Computed values

Compound; Case; Method; Remark; Result
gaseous Ag(dmae); name: (2-dimethylaminoethoxo)silver; PBE0-D3(BJ)//ωB97X-D3(BJ); "not checked against measurements; the ion is at best metastable"; adiabatic ionisation energy 7.08 eV
gaseous CuF(hfac); name: fluoro(hexafluoroacetylacetonato)copper; B2GP-PLYP-D3(BJ)//ωB97X-D3(BJ); "not checked against measurements; a ground state's spin is unsure"; adiabatic ionisation energy 10.25 eV
gaseous Ag(MeCp); name: (methylcyclopentadienyl)silver; ωB97M-V//ωB97X-D3(BJ); not checked against measurements; adiabatic ionisation energy 6.79 eV
gaseous ScEt(NH2); name: amido(ethyl)scandium; ωB97M-V//ωB97X-D3(BJ); not checked against measurements; adiabatic ionization potential with rearrangement of the cation 5.45 eV
gaseous TeH(NiPr2); name: (diisopropylamido)hydridotellurium; B2GP-PLYP-D3(BJ)//ωB97X-D3(BJ); "not checked against measurements; the ion is at best metastable"; adiabatic ionisation energy 7.05 eV
gaseous BMe2(PMe3); name: dimethyl(trimethylphosphine)boron; ωB97M-V//ωB97X-D3(BJ); not checked against measurements; adiabatic ionisation energy 4.70 eV
gaseous CoF(iPr-amd); name: (N,N'-diisopropylacetamidinato)fluorocobalt; B2GP-PLYP-D3(BJ)//ωB97X-D3(BJ); "not checked against measurements; a ground state's spin is unsure"; adiabatic ionisation energy 7.66 eV